DFT results

HfZrPb2O6 [P4/mmm] / HSE06 / calculated VBM–CBM gap 3.51 eV
AlGaAg2S4 [I-4], biaxially strained by +1.6% in the (001) plane / WC / ΔE vs. the undeformed cell 2.080 meV/atom / mean biaxial stress (tension positive) 0.978 GPa
niobium diselenide, sheet, ε_biax = -1.2% in plane / PBEsol / DOS within ~0.2 eV of EF 0.890 states/eV per atom / ΔE vs. the undeformed cell 3.914 meV/atom / mean in-plane 2D stress (positive = tensile) -1.577 N/m
PdCo [P3m1], uniaxial strain ε = +1.5% along [1-100] / EAM (force field) / ΔE vs. the undeformed cell 1.531 meV/atom / longitudinal stress in uniaxial tension (+) or compression (−) 2.474 GPa